ZnHg2SSe2 (No. 8), (010) surface plane, 6.3 Å film by SevenNet-l3i5 (machine-learned potential) -> surface energy 0.22 J/m²
KNaTaNbO6 (F-43m) by PBE -> density ρ 5.593 g/cc, nearest-neighbor distance averaged over all atoms 2.166 Å, length of lattice vector a 8.005 Å, average distance from K to its 12 nearest neighbors 2.830 Å, average distance from Na to its 12 nearest neighbors 2.830 Å
CdYCsN2 (No. 16) by optB88-vdW -> calculated E_g 0.37 eV
AlYO3 (No. 167), (11-20) surface plane, 8.0 Å film by BLYP -> calculated E_g 4.02 eV